Computed values

At the PET-OMAD-S (machine-learned potential) level, a neutral Y vacancy (15-fold site) in Y3AlN (space group Cmcm) (30-atom cell, from the pure elements) shows a defect formation energy of 2.69 eV.
According to rVV10, a neutral Se vacancy (site 4 of 7) in NbW3Se7Te (space group P3m1) (48-atom cell, from the pure elements) has a defect formation energy of 2.29 eV.
According to r2SCAN+D3(BJ)-ATM, a neutral magnesium antisite on the scandium site (Mg_Sc) in cubic MgSc2In (space group Fm-3m) (32-atom host supercell, chemical potentials taken from the elemental phases) has a defect formation energy of 0.52 eV.
According to SCAN+rVV10, a neutral phosphorus antisite on the antimony site (P_Sb) (site 2 of 5) in monoclinic In6PSb5 (space group Cm) (36-atom host supercell, chemical potentials taken from the elemental phases) (remark: doubtful: it includes the strain energy of another functional's geometry) has a defect formation energy of 0.07 eV.
According to DFT-PBEsol, a neutral chromium self-interstitial (Cr_i) in tetragonal CrAu3 (space group I4/mmm) (Cr-rich environment, 32 atoms per supercell) has a defect formation energy of 3.02 eV.
At the DFT-HSE06 level, a neutral Y vacancy (site 3 of 3) in Y5HfN6 (space group C2/m) (36-atom cell, from the pure elements) (remark: doubtful: it includes the strain energy of another functional's geometry) shows a defect formation energy of 5.12 eV.
According to WC, a neutral Sb vacancy in MnSnSb2O8 (space group Cmmm) (24-atom cell, from the pure elements) (remark: not the ground state; doubtful: it includes the strain energy of another functional's geometry) has a defect formation energy of 4.01 eV.
According to DFT-HSE06, a neutral tellurium antisite on the iridium site (Te_Ir) in orthorhombic La7Ir2Te2 (space group Imm2) (33-atom host supercell, chemical potentials taken from the elemental phases) (remark: doubtful: it includes the strain energy of another functional's geometry) has a defect formation energy of -1.12 eV.
According to r2SCAN+SOC, a neutral In-on-Ba antisite in Ba2Ag3In6 (space group P31m) (33-atom cell, from the pure elements) has a defect formation energy of 2.54 eV.
At the DFT-r2SCAN level, the neutral scandium vacancy (V_Sc) (4-fold site) in monoclinic Sc4BiS2 (space group P2_1/m) (28-atom host supercell, chemical potentials taken from the elemental phases) shows a defect formation energy of 1.48 eV.
At the SevenNet-0 (machine-learned potential) level, the neutral oxygen vacancy (V_O) (site 2 of 7) in monoclinic Na2Ti6O13 (space group C2/m) (42-atom host supercell, chemical potentials taken from the elemental phases) shows a defect formation energy of 4.67 eV.
At the DFT-r2SCAN level, the neutral vanadium vacancy (Vac_V) (15-fold site) in hexagonal V5P3 (space group P6_3/mcm) (P-rich environment, 32 atoms per supercell) shows a defect formation energy of 0.32 eV.
At the MACE-MPA-0 (machine-learned potential) level, the neutral silicon vacancy (V_Si) in tetragonal Ni3Si (space group I4/mmm) (Ni-rich environment, 32 atoms per supercell) shows a defect formation energy of 1.61 eV.
According to MACE-MPA-0 (machine-learned potential), a neutral Rb vacancy in Rb2Zn2OS2 (space group C2/m) (28-atom cell, from the pure elements) has a defect formation energy of 2.14 eV.
At the DFT-PBEsol level, a neutral Hf vacancy in Hf2CSb (space group P63/mmc) (32-atom cell, from the pure elements) shows a defect formation energy of 3.98 eV.
According to DFT-r2SCAN, a neutral zirconium antisite on the hafnium site (Zr_Hf) in rhombohedral HfZrCS (space group R3m) (28-atom host supercell, chemical potentials taken from the elemental phases) has a defect formation energy of -0.06 eV.
According to DFT-HSE06, a neutral gold self-interstitial (Au_i) in monoclinic CaPt4Au8 (space group C2/m) (26-atom host supercell, chemical potentials taken from the elemental phases) (remark: doubtful: it includes the strain energy of another functional's geometry) has a defect formation energy of 1.50 eV.
At the DFT-PBEsol level, a neutral C interstitial in LuFe4Al8 (space group I4/mmm) (26-atom cell, from the pure elements) shows a defect formation energy of 1.42 eV.
At the DFT-PBEsol level, a neutral manganese antisite on the nickel site (Mn_Ni) in tetragonal MnPd9Ni2 (space group P4/mmm) (48-atom host supercell, chemical potentials taken from the elemental phases) shows a defect formation energy of -0.81 eV.
At the DFT-r2SCAN level, the neutral scandium vacancy (V_Sc) in monoclinic La2ScZrAs4 (space group P2/m) (32-atom host supercell, chemical potentials taken from the elemental phases) shows a defect formation energy of 4.83 eV.
According to DFT-HSE06, neutral interstitial copper (Cu_i) in trigonal AcHgO6I (space group P312) (27-atom host supercell, chemical potentials taken from the elemental phases) (remark: doubtful: it includes the strain energy of another functional's geometry) has a defect formation energy of 2.76 eV.
At the DFT-HSE06 level, the neutral nitrogen vacancy (V_N) (site 1 of 3) in trigonal HfNb5C3N3 (space group P3m1) (48-atom host supercell, chemical potentials taken from the elemental phases) (remark: doubtful: it includes the strain energy of another functional's geometry) shows a defect formation energy of 3.01 eV.
At the rVV10 level, a neutral Pt-on-Se antisite (site 1 of 4) in VPt3Se8 (space group P2/m) (24-atom cell, from the pure elements) shows a defect formation energy of 1.14 eV.
At the WC level, the neutral hafnium vacancy (V_Hf) in trigonal SrHfB2C2 (space group P-3m1) (24-atom host supercell, chemical potentials taken from the elemental phases) (remark: doubtful: it includes the strain energy of another functional's geometry) shows a defect formation energy of 1.76 eV.
At the DFT-HSE06 level, a neutral iridium antisite on the silicon site (Ir_Si) in rhombohedral Ca2Ir3Si (space group R-3m) (24-atom host supercell, chemical potentials taken from the elemental phases) (remark: doubtful: it includes the strain energy of another functional's geometry) shows a defect formation energy of 1.33 eV.
At the PET-OMAD-S (machine-learned potential) level, the neutral iodine vacancy (V_I) in cubic ordered CuI0.75Cl0.25 (space group P-43m) (32-atom host supercell, chemical potentials taken from the elemental phases) shows a defect formation energy of 1.91 eV.
According to MACE-MPA-0 (machine-learned potential), the neutral silicon vacancy (V_Si) (next to 4 Si) in tetragonal ordered Sn0.0625Ge0.0625Si0.875 (space group I-4m2) (32-atom host supercell, chemical potentials taken from the elemental phases) has a defect formation energy of 2.46 eV.
At the DFT-PBEsol level, the neutral tellurium vacancy (V_Te) in orthorhombic Cd4SSeTe2 (space group Pmm2) (32-atom host supercell, chemical potentials taken from the elemental phases) shows a defect formation energy of 2.19 eV.
According to DFT-HSE06, the neutral zinc vacancy (V_Zn) in tetragonal MgCu2Zn4 (space group I4/mmm) (28-atom host supercell, chemical potentials taken from the elemental phases) (remark: doubtful: it includes the strain energy of another functional's geometry) has a defect formation energy of 0.21 eV.
At the MACE-MPA-0 (machine-learned potential) level, the neutral aluminum vacancy (V_Al) in rhombohedral Al3PO7 (space group R3m) (33-atom host supercell, chemical potentials taken from the elemental phases) shows a defect formation energy of 12.32 eV.
According to DFT-HSE06, the neutral carbon vacancy (V_C) in hexagonal Zr3CN2 (space group P-6m2) (36-atom host supercell, chemical potentials taken from the elemental phases) (remark: doubtful: it includes the strain energy of another functional's geometry) has a defect formation energy of 0.93 eV.
At the MACE-MPA-0 (machine-learned potential) level, the neutral lanthanum vacancy (V_La) in tetragonal LaCr2Si2C (space group P4/mmm) (24-atom host supercell, chemical potentials taken from the elemental phases) shows a defect formation energy of 4.35 eV.